## an N vacancy near the interface of SiO2 on GaN(1-100), 1.8 Å into the GaN from interface 2, at a site bonded to 4 Ga
HSE06 results
remark: one site in one model; the defect moves or rebonds away from this site; a charge may be bound only by the small cell; this method missed its lab check
defect level above the GaN VBM for a change of charge from +2 to +1 with atoms frozen in the initial-state geometry: 1.82 eV
Franck-Condon relaxation energy in charge state +1 after the vertical transition from +2: 1.42 eV
mass-weighted atomic displacement on charge capture or emission, ΔQ (+2/+1): 2.5 amu^½ Å

## Hf₀.₅Zr₀.₅O₂ (Pca2₁) doped with Ti at 6.25% of the cation sublattice, (111) film at +1% biaxial strain, one quasi-random Hf15Zr15Ti2O64 cell, uniform polarization reversal with oxygen crossing the cation planes, through Pbcm
r2SCAN+rVV10 results
mean distance moved by the anions relative to the cations: 0.730 Å
path-averaged Z* per anion: -2.04 e

## an isolated pair of neutral Be and Ge atoms, lowest electronic state found, the interaction energy over the bare nuclei's repulsion
scalar-relativistic r2SCAN results
remark: not checked against measurements
V(r)/[Z₁Z₂e²/(4πε₀r)] at a separation of 0.8 Å: 0.0268
V(r)/[Z₁Z₂e²/(4πε₀r)] at a separation of 0.9 Å: 0.0197
V(r)/[Z₁Z₂e²/(4πε₀r)] at a separation of 1 Å: 0.0147
V(r)/[Z₁Z₂e²/(4πε₀r)] at a separation of 1.1 Å: 0.0111
V(r)/[Z₁Z₂e²/(4πε₀r)] at a separation of 1.2 Å: 0.00814
V(r)/[Z₁Z₂e²/(4πε₀r)] at a separation of 1.3 Å: 0.00577

## clean W(110), bis(cyclopentadienyl)dihydridomolybdenum adsorbed, 1.13 nm² cell
optB88-vdW//r2SCAN+rVV10 results
remark: not checked against measurements; the adsorbed molecule has a nearly broken bond
molecular adsorption energy, E(surface + molecule) − E(surface) − E(molecule): -4.62 eV

## amorphous Si₃N₄ surface carrying 4.3 × 10¹⁴ NH₂/cm² and 4.3 × 10¹⁴ NH/cm², band of the N-H stretch of NH bonded to two Si (2 modes per cell), 1.2 nm² cell
r2SCAN+rVV10 results
remark: not checked against measurements; one small patch, and a learned potential made the glass
IR band intensity per simulation cell (electric field along the surface normal): 6.3 km/mol

## bare TiN(100) versus amorphous SiO₂ with 4.1 OH per nm², initial uptake of (2,4-dimethylpentadienyl)(ethylcyclopentadienyl)ruthenium after the inhibitor butanethiol (100 Pa; a full layer wherever it stays), precursor at 10 Pa
transition-state theory on r2SCAN+rVV10 (no better than guessing on published processes) results
remark: this method missed its lab check on sticking probabilities; first steps on ideal surfaces, not a film's selectivity; one patch of a glass that a learned potential made; the slab has a lower form; this approach missed its lab check on selectivity; uptake on SiO2 is rough; uptake on TiN(100) is rough
base-10 logarithm of the TiN(100)-to-SiO₂ uptake rate ratio at 250 °C: -69.0
base-10 logarithm of the TiN(100)-to-SiO₂ uptake rate ratio at 350 °C: -58.9

## low-density a-InGaZnO₄ model with ρ = 5.24 g·cm⁻³, O atom (bonded to 2 Ga and 1 Zn at 1.83 to 1.96 Å), defect-free, quenched sample 7
HSE06 on r2SCAN geometries results
remark: such values missed their lab check; a learned potential made the glass
nuclear quadrupole coupling constant C_Q of ¹⁷O: 5.23 MHz

## individual Hf atom on a free-standing 1H-MoS₂ membrane with a defect cut from its upper face by removing one Mo and three S atoms bonded to it
RPBE on r2SCAN+rVV10 geometries results
remark: the same calculation in r2SCAN+rVV10 missed its lab check
−ΔE_ads at the most stable site, relative to the free atom: 7.70 eV
energy at the most stable site relative to an adatom on the pristine sheet: -5.76 eV

## cubic Y₂O₃, N-H pair (N_{O}–Hᵢ), in its lowest form at each charge
HSE06 results
remark: the pair may not be bound; not checked against measurements
ΔE_f (q = -2, E_F = E_VBM) at a hydrostatic volume change ΔV/V_0 = -1.5%: 118 meV
ΔE_f (q = -2, E_F = E_VBM) at a hydrostatic volume change ΔV/V_0 = +1.5%: -117 meV
change in defect formation energy at -2% biaxial strain in the (001) plane, most favorable orientation, charge state -2, Fermi level at the VBM: 107 meV
change in defect formation energy at +2% biaxial strain in the (001) plane, most favorable orientation, charge state -2, Fermi level at the VBM: -257 meV
E_form(ε = -1%) − E_form(ε = 0), uniaxial σ ∥ [110], q = -2, E_F = E_V, lowest-energy orientation: 1 meV
E_form(ε = +1%) − E_form(ε = 0), uniaxial σ ∥ [110], q = -2, E_F = E_V, lowest-energy orientation: -66 meV

## COOH adsorbed on Mo/N-terminated β-Mo2N(001)
rev-vdW-DF2 results
remark: this method missed its lab check
formation energy (gas-phase references: H₂O, CH₄, H₂): 0.37 eV

## cubic BAs, B-site Sn (Sn_{B}), charge +1
PBEsol results
remark: from a small supercell, whose images affect the defect strongly
Sn self-force constant (same in all directions): 18.8 eV/Å²

## product complex for the gas-phase abstraction reaction Nb(CH₃)₃Cl₂ + H → Nb(CH₃)₃Cl + HCl, doublet
ωB97X-D3(BJ) results
entropy difference ΔS vs. free reactants (298 K, 1 bar): -45.3 J/(mol K)
Hirshfeld fragment charge (first reactant): -0.16 e
summed atomic spin populations Σρ_spin of the reactant 1 fragment: 1.00